Computed values

lithium gallium aluminum oxide Li3GaAl2O6 (space group C2/m, no. 12), (100) facet, thickness t = 8.7 Å by PBE0@PBE → electron affinity χ 1.9 eV